[r²SCAN] rhombohedral CaZr12C8O8 [R-3m]: ρ = 5.49 g/cm³, decomposition energy ΔEd (compound minus competing phases) = 98 meV/atom, E_coh per atom = 7.39 eV atom⁻¹, total DOS at the Fermi energy = 0.09 per eV per atom
[GGA-PBEsol] Mg3Pd13Si2 [P4/mmm], (115) surface: surface energy per unit area = 1.6 J m⁻²
[r²SCAN] trigonal sodium rhodium sulfide NaRhS2 [P-3m1]: shear modulus μ = 41 GPa, E = 105 GPa
[r²SCAN+rVV10] trigonal La9C48O8 [P-3m1]: ρ = 4.53 g/cm³, decomposition energy ΔEd (compound minus competing phases) = 86 meV/atom, E_coh per atom = 7.38 eV atom⁻¹, total DOS at the Fermi energy = 0.17 per eV per atom